Simulation summary

compound & system & theory & remark & result \\
\hline
bare Ag(111) & ordered monolayer of the carboxylic acid C7HF5O2 (R-COOH → RCOO* + ½ H2, R = pentafluorophenyl) & r2SCAN+rVV10 on rev-vdW-DF2 geometries & not checked against measurements; a small difference, which magnifies errors & grafting energy per additional molecule between grafting densities of 2.78 and 3.47 nm⁻² (negative = favourable) -1.5 eV; grafting energy per additional molecule between grafting densities of 3.47 and 3.97 nm⁻² (negative = favourable) -1.5 eV \\
bare Ta(110) substrate & ordered monolayer of the alkyne C8H6 (R-C≡CH → RCC* + ½ H2, R = phenyl) & optB88-vdW on rev-vdW-DF2 geometries & not checked against measurements; a small difference, which magnifies errors & grafting energy per additional molecule between grafting densities of 3.72 and 4.35 nm⁻² (negative = favourable) -4.2 eV; grafting energy per additional molecule between grafting densities of 4.35 and 5.21 nm⁻² (negative = favourable) -1.7 eV \\
bare Cu(100) substrate & ordered monolayer of the sulfonic acid C4H10O3S (R-SO3H → RSO3* + ½ H2, R = butyl) & BEEF-vdW on rev-vdW-DF2 geometries & not checked against measurements; a small difference, which magnifies errors & grafting energy per additional molecule between grafting densities of 3.94 and 4.51 nm⁻² (negative = favourable) -0.9 eV; grafting energy per additional molecule between grafting densities of 4.51 and 5.26 nm⁻² (negative = favourable) 0.6 eV \\
bare monoclinic ZrO2(001) & ordered monolayer of the sulfonic acid C18H38O3S (R-SO3H → RSO3* + H*, R = octadecyl, H* on a surface anion) & rev-vdW-DF2 & not checked against measurements; the surface may rebuild to a lower form; a small difference, which magnifies errors; at one density or more, includes a rearrangement of the surface & grafting energy per additional molecule between grafting densities of 2.48 and 3.73 nm⁻² (negative = favourable) -4.3 eV \\
pristine α-Al$_2$O$_3$(1-102) & ordered monolayer of the sulfonic acid C18H38O3S (R-SO3H → RSO3* + H*, R = octadecyl, H* on a surface anion) & rev-vdW-DF2 & not checked against measurements; a small difference, which magnifies errors & grafting energy per additional molecule between grafting densities of 2.74 and 4.11 nm⁻² (negative = favourable) -4.9 eV \\
bare tetragonal SrTiO3(001), SrO-ended & ordered monolayer of the carboxylic acid C7H6O2 (R-COOH → RCOO* + H*, R = phenyl, H* on a surface anion) & r2SCAN+rVV10 on rev-vdW-DF2 geometries & not checked against measurements; a small difference, which magnifies errors & grafting energy per additional molecule between grafting densities of 2.20 and 3.30 nm⁻² (negative = favourable) -2.4 eV; grafting energy per additional molecule between grafting densities of 3.30 and 4.95 nm⁻² (negative = favourable) -1.9 eV \\
bare RuO$_2$(110) surface & ordered monolayer of the alcohol C4H10O (R-OH → RO* + H*, R = butyl, H* on a surface anion) & rev-vdW-DF2 & not checked against measurements; r2SCAN+rVV10's magnetism here may be an artefact; a small difference, which magnifies errors; at one density or more, without spin, though the layer may be magnetic & grafting energy per additional molecule between grafting densities of 2.55 and 3.40 nm⁻² (negative = favourable) -1.1 eV \\
bare W(110) substrate & ordered monolayer of C6H6O (R-OH → RO* + ½ H2, R = phenyl) & optB88-vdW on rev-vdW-DF2 geometries & not checked against measurements; a small difference, which magnifies errors; at one density or more, a ring has leant over, and binds through its carbons & grafting energy per additional molecule between grafting densities of 3.54 and 4.04 nm⁻² (negative = favourable) -5.2 eV; grafting energy per additional molecule between grafting densities of 4.04 and 4.72 nm⁻² (negative = favourable) -1.2 eV \\
uncovered (110) surface of TiO$_2$ with the rutile structure & ordered monolayer of the thiol C6H5F9S (R-SH → RS* + H*, R = 1H,1H,2H,2H-perfluorohexyl, H* on a surface anion) & r2SCAN+rVV10 on rev-vdW-DF2 geometries & not checked against measurements; sensitive to the slab's thickness; a small difference, which magnifies errors & grafting energy per additional molecule between grafting densities of 2.09 and 2.61 nm⁻² (negative = favourable) -0.9 eV \\
bare RuAl(110) surface & ordered monolayer of the phosphonic acid C12H24F3O3P (R-PO(OH)2 → RPO3H* + ½ H2, R = 12,12,12-trifluorododecyl) & BEEF-vdW on rev-vdW-DF2 geometries & not checked against measurements; r2SCAN+rVV10's magnetism here may be an artefact; a small difference, which magnifies errors & grafting energy per additional molecule between grafting densities of 3.19 and 3.99 nm⁻² (negative = favourable) -1.1 eV \\
hydroxylated rutile SnO2(110), with 4.7 terminal OH and 4.7 bridging OH per nm² & ordered monolayer of the aminosilane C22H49NSi (O-H* + R-SiMe2(NMe2) → O-SiMe2R* + HNMe2, R = octadecyl) & r2SCAN+rVV10 on rev-vdW-DF2 geometries & not checked against measurements; sensitive to the slab's thickness; a small difference, which magnifies errors & grafting energy per additional molecule between grafting densities of 2.33 and 3.11 nm⁻² (negative = favourable) -0.9 eV \\
bare AlN(10-10) surface & ordered monolayer of the sulfonic acid C12H26O3S (R-SO3H → RSO3* + H*, R = dodecyl, H* on a surface anion) & rev-vdW-DF2 & not checked against measurements; a small difference, which magnifies errors & grafting energy per additional molecule between grafting densities of 2.59 and 3.24 nm⁻² (negative = favourable) -6.1 eV; grafting energy per additional molecule between grafting densities of 3.24 and 4.32 nm⁻² (negative = favourable) -3.4 eV \\
bare Ni(111) substrate & ordered monolayer of the phosphonic acid C12H24F3O3P (R-PO(OH)2 → RPO3H* + ½ H2, R = 12,12,12-trifluorododecyl) & optB88-vdW on rev-vdW-DF2 geometries & not checked against measurements; a small difference, which magnifies errors & grafting energy per additional molecule between grafting densities of 3.21 and 3.85 nm⁻² (negative = favourable) -2.4 eV; grafting energy per additional molecule between grafting densities of 3.85 and 4.81 nm⁻² (negative = favourable) -3.0 eV \\
bare hexagonal La$_2$O$_3$(0001) & ordered monolayer of the carboxylic acid C11H5F17O2 (R-COOH → RCOO* + H*, R = 1H,1H,2H,2H-perfluorodecyl, H* on a surface anion) & rev-vdW-DF2 & not checked against measurements; a small difference, which magnifies errors; at one density or more, includes a rearrangement of the surface & grafting energy per additional molecule between grafting densities of 2.49 and 2.99 nm⁻² (negative = favourable) -2.0 eV; grafting energy per additional molecule between grafting densities of 2.99 and 3.74 nm⁻² (negative = favourable) -3.3 eV \\
bare Ti(0001) substrate & ordered monolayer of the amine C12H27N (R-NH2 → RNH2*, R = dodecyl) & r2SCAN+rVV10 on rev-vdW-DF2 geometries & not checked against measurements; r2SCAN+rVV10's magnetism here may be an artefact; a small difference, which magnifies errors; at one density or more, without spin, though the layer may be magnetic & grafting energy per additional molecule between grafting densities of 3.85 and 4.49 nm⁻² (negative = favourable) -1.7 eV; grafting energy per additional molecule between grafting densities of 4.49 and 5.39 nm⁻² (negative = favourable) -1.2 eV \\
bare Pt(111) & ordered monolayer of the amine C6H7N (R-NH2 → RNH2*, R = phenyl) & BEEF-vdW on rev-vdW-DF2 geometries & not checked against measurements; a small difference, which magnifies errors; at one density or more, not every molecule is bonded to the surface & grafting energy per additional molecule between grafting densities of 3.75 and 4.28 nm⁻² (negative = favourable) -1.3 eV; grafting energy per additional molecule between grafting densities of 4.28 and 5.00 nm⁻² (negative = favourable) 0.6 eV \\